First-principles data

Formula & Symmetry & System & Functional & Remark & Result \\
\hline
VMoC & Pca21 & B substituting for C, 1 in 8 & PBEsol+DMFT & - & largest lasting moment of a d shell in the paramagnet 0.148 μB; largest instantaneous moment of a d shell 1.787 μB \\
hexagonal zinc telluride & P6_3mc & Fe on the Zn site (FeZn), Fe doping level: 25% & SCAN+rVV10 & doubtful: the moment doesn't fit the electron count, so bands are partly filled on this k-mesh & net spin moment of the cell 3.889 μB; largest spin moment on one atom 3.372 μB \\
In3LaY2 & P4/mmm & - & OFR2 & doubtful: it includes the strain energy of another functional's geometry & formation energy -0.6 eV per atom \\
MoSe4Ta2Te2 & P3m1 & Cl on the Te site (ClTe) (site 2 of 2), site fraction 1/8 & optB88-vdW & doubtful: it includes the strain energy of another functional's geometry & substitution energy -0.9 eV \\
FGaS & - & neutral Ga vacancy (VGa) in a sheet, 48-atom supercell, referenced to the pure elements & MACE-MPA-0 (machine-learned potential) & - & formation energy 5.2 eV \\
Mg3Sc4Rh & P4/mmm & - & MS0 & - & density of states within about 0.4 eV of the Fermi level 0.796 states/eV per atom \\
(010) Ca5S6Sr surface & C2/m & film 6.0 angstroms in thickness & r²SCAN+D3(BJ)-ATM & - & ionization energy 4.2 eV \\
HgSe4Zn3 & P3m1 & - & PET-OMAD-S (machine-learned potential) & - & bulk modulus 57 GPa \\